{"compound": "MoRu7", "space_group": "P-6m2, no. 187", "method": "DFT (r2SCAN)", "upper limit of the phonon spectrum [cm-1]": 264, "first moment of the normalized phonon density of states [cm-1]": 193, "Debye temperature from the first moment of the phonon density of states [K]": 371, "widest gap in the phonon density of states [cm-1]": 0, "vibrational zero-point energy [meV/atom]": 36.0, "specific heat capacity at constant volume c_V (T = 298 K) [J g⁻¹ K⁻¹]": 0.231}
{"compound": "Bi2ZnZrO6", "space_group": "R3", "system": "holes", "method": "r²SCAN+SOC", "Seebeck coefficient S at T = 900 K and doping concentration 1e+18 cm⁻³ [μV/K]": 844, "Seebeck coefficient S at T = 900 K and doping concentration 1e+19 cm⁻³ [μV/K]": 646, "Seebeck coefficient S at T = 900 K and doping concentration 1e+20 cm⁻³ [μV/K]": 447, "Seebeck coefficient S at T = 900 K and doping concentration 1e+21 cm⁻³ [μV/K]": 248}
{"compound": "CrTi2S6", "space_group": "C2/m, no. 12", "system": "T = 300 K", "method": "r²SCAN+rVV10", "phonon frequency below which 50% of the heat is carried for a grain size of 100 nm [cm-1]": 74, "phonon frequency below which 90% of the heat is carried for a grain size of 100 nm [cm-1]": 166}
{"compound": "wurtz-stannite Cu2CdSiS4", "method": "DFT (r2SCAN)", "mean polar LO phonon energy [meV]": 33}
{"compound": "CaMo2O7", "space_group": "P21, no. 4", "method": "DFT (r2SCAN)", "pressure coefficient dω/dp of the highest optical phonon [cm-1/GPa]": 1.3, "Grueneisen coefficient of the highest-lying vibrational mode": 0.03, "bulk modulus (K) [GPa]": 22}
{"compound": "Ca4TaN4", "space_group": "P-1, no. 2", "system": "T = 300 K", "method": "DFT (r2SCAN)", "phonon frequency below which 50% of the heat is carried for a grain size of 100 nm [cm-1]": 72, "phonon frequency below which 90% of the heat is carried for a grain size of 100 nm [cm-1]": 201}
{"compound": "LiGe2N3", "space_group": "Cmc21, no. 36", "method": "DFT (r2SCAN)", "maximum polar LO phonon wavenumber [cm-1]": 957}
{"compound": "BaSrZnP2", "space_group": "Cmc21, no. 36", "method": "r²SCAN+SOC", "remark": "The undoped crystal's own electrons and holes change the coefficient by 10 μV/K or more up to 10¹⁸ per cm³ at 900 K, and the second set's often at heavier doping and lower temperature too. Those values hang on the gap, and on giving electrons and holes the same relaxation time. r2SCAN usually makes a gap too narrow. HSE06 gives these bands a gap of 1.28 eV", "intrinsic charge-carrier density (n_i, 600 K) [cm^-3]": 4.3e+15, "intrinsic charge-carrier density (n_i, 900 K) [cm^-3]": 1.9e+17}
{"compound": "TaO2", "space_group": "I41/a, no. 88", "system": "T = 600 K", "method": "DFT (r2SCAN)", "phononic part of the thermal conductivity for heat flow along the crystallographic a axis [W m⁻¹ K⁻¹]": 3.9, "κ_L along b [W m⁻¹ K⁻¹]": 3.9, "lattice thermal conductivity along [001] [W m⁻¹ K⁻¹]": 5.6}
{"compound": "Sr6YFe(BO3)6", "space_group": "R-3", "system": "at 600 K", "method": "r²SCAN+U", "median heat-carrier MFP [nm]": 7.9, "median v_g (heat carriers) [km/s]": 2.9, "thermal-conductivity-weighted median phonon lifetime [ps]": 2.3}
{"compound": "HgZnTe2", "space_group": "Cm", "method": "r²SCAN+rVV10 and r²SCAN", "average electronic permittivity ε_el": 10.43}
{"compound": "Bi2TeO6", "space_group": "P21/c", "system": "electrons", "method": "HSE06+SOC", "Seebeck coefficient S at T = 300 K and doping concentration 1e+18 cm⁻³ [μV/K]": -692, "Seebeck coefficient S at T = 300 K and doping concentration 1e+19 cm⁻³ [μV/K]": -494, "Seebeck coefficient S at T = 300 K and doping concentration 1e+20 cm⁻³ [μV/K]": -298, "Seebeck coefficient S at T = 300 K and doping concentration 1e+21 cm⁻³ [μV/K]": -116}